formula, theory, remark, result
amorphous Si69P17Ca14 oxide, r2SCAN with HSE06's shift, a learned potential made the glass, calculated Tauc gap 7.11 eV; refractive index at 633 nm 1.515
amorphous Ta55Bi31Ti14 oxide, r2SCAN with HSE06's shift, a learned potential made the glass, calculated Tauc gap 4.19 eV; refractive index at 633 nm 2.213
"a-Ge–Sb–Te (10 at.% Ge, 50 at.% Sb and 40 at.% Te)", r2SCAN with HSE06's shift, "a learned potential made the glass; this method failed a lab check: Tauc gap, between like materials", calculated Tauc gap 0.357 eV
a-In0.2Ge0.15As0.12Te0.53, r2SCAN meta-GGA, a learned potential made the glass, static dielectric constant 22.6
a-Si0.75La0.25O1.875, r2SCAN+rVV10, a learned potential made the glass, density 3.470 g/cm³; Young's modulus 66.9 GPa; mean coordination of the cations 4.67; mean bond length 1.943 Å; formation energy -3.18 eV/atom
amorphous Zn79In11W10 oxide, r2SCAN with HSE06's shift, a learned potential made the glass, refractive index at 633 nm 2.087
"a-SiBaOxNy (Si:Ba = 79:21, O:N = 36:64)", r2SCAN meta-GGA, a learned potential made the glass, static dielectric constant 10.3
a-Si0.53B0.32P0.15O1.915, r2SCAN meta-GGA, a learned potential made the glass, static dielectric constant 4.05